Simulation summary

formula & space group & system & method & remark & result \\
\hline
niobium tungsten chromium nitride NbW4CrN6 & P-6m2 & neutral Cr on the W site (site 2 of 2), 48-atom supercell, referenced to the pure elements & SevenNet-0 (machine-learned potential) & not the ground state & E_f -0.5 eV \\
Mg3Au2In & Pmc21 & - & PET-MAD-S 1.6 (machine-learned potential) & - & bulk elastic modulus 65 GPa \\
CdHgTe2 & I-42d & (110) surface, 11.5 Å film & r2SCAN+D3(BJ)-ATM & - & EA 4.1 eV \\
SrMg2Zn2 intermetallic & I4/mmm & (100) surface plane, 8.8 Å thin film & r2SCAN+rVV10 & - & surface energy σ 0.9 J m-2 \\
Ir2ZnAl intermetallic & P4/mmm & - & TM & - & density of states N(E) averaged over approximately EF ± 0.4 eV 0.302 states/eV per atom \\
La3CSb & Pm-3m & Y substituting for La, 1 in 24 & DFT (r2SCAN) & - & density of states N(E) averaged over approximately EF ± 0.4 eV 0.673 states/eV per atom \\
BaCuBiSe3 & P21/m & - & N12 & doubtful & directionally averaged hole effective mass (harmonic mean) 1.356 m_0 \\
strontium hafnate & R-3c & Nb-on-Hf substitution, 1-in-6 replacement & r2SCAN+D3(BJ) & - & net spin magnetisation per cell 1 μB; highest spin magnetic moment among all atomic sites 0.515 μB \\
Y4Ru3Ni intermetallic & I4/mmm & (100) surface plane, 4.7 Å thin film & DFT (r2SCAN) & - & average nearest-neighbor distance ⟨dNN⟩ 2.627 Å; extent of the slab's atomic coordinates along the surface normal 2.980 Å; shortest interatomic distance 2.579 Å \\
AlB2N3 & P63mc & Zn-on-Al substitution, 12.5% Zn substitution & DFT (LDA) & doubtful & net spin magnetisation per cell 0.104 μB; highest spin magnetic moment among all atomic sites 0.020 μB \\
In5AsSb4 & Cm & - & DFT-PBEsol & - & volume 33 Å3/atom \\
Ba3Mg2 intermetallic & P4/mmm & (101) surface plane, 8.4 Å thin film & HSE03 & doubtful: it includes the strain energy of another functional's geometry & surface energy σ 0.5 J m-2 \\
SrMg5 intermetallic & P6/mmm & - & PET-OMat-S (machine-learned potential) & - & formation energy from the elements 0.0 eV per atom \\
cesium aluminum selenide CsAlSe2 & C2/c & (001) surface plane, 11.1 Å thin film & HSEsol & doubtful: it includes the strain energy of another functional's geometry & surface energy σ 0.5 J m-2 \\
Co3Ni intermetallic & R-3m & - & SevenNet-l3i5 (machine-learned potential) & - & volume 11 Å3/atom \\
cobalt nickel zinc germanide CoNiZnGe & F-43m & (110) surface plane, 4.0 Å thin film & HSE12s & doubtful: it includes the strain energy of another functional's geometry & surface energy σ 1.0 J m-2 \\
Ag2In3 intermetallic & P4/mbm & (100) surface plane, 3.7 Å thin film & mBEEF & doubtful & work function φ 4.0 eV \\
TiS2I2 & - & Cl substituting for S (site 1 of 2) in a sheet, 1 in 12 & DFT-PBEsol & doubtful & ionisation energy 5.5 eV \\
Ni4Cu4AlIn5 intermetallic & Amm2 & - & hybrid DFT (HSE06) & - & calculated band gap Eg 0.0 eV \\
calcium ruthenium rhodium oxide Ca2RuRhO6 & C2/m & (110) surface plane, 5.9 Å thin film & DFT (r2SCAN) & - & net spin moment 0.2 μB/atom \\
cesium rubidium osmium oxide CsRbOsO4 & I-4 & (100) surface plane, 13.2 Å thin film & hybrid DFT (HSE06) & - & average nearest-neighbor distance ⟨dNN⟩ 2.068 Å; extent of the slab's atomic coordinates along the surface normal 11.91 Å; shortest interatomic distance 1.748 Å \\
Co2Ni8Zn intermetallic & C2/m & (100) surface plane, 18.2 Å thin film & HISS & doubtful: it includes the strain energy of another functional's geometry & surface energy σ -0.2 J m-2 \\
gold indium antimonide Au3In3Sb & R-3 & Sn-on-In substitution, 1-in-12 replacement & DFT-PBEsol & - & energy of substitution 0.1 eV \\
Zr2ZnIn intermetallic & Pmmm & (110) surface plane, 9.9 Å thin film & DFT-PBEsol & - & density of states N(E) averaged over approximately EF ± 0.2 eV 0.955 states/eV per atom \\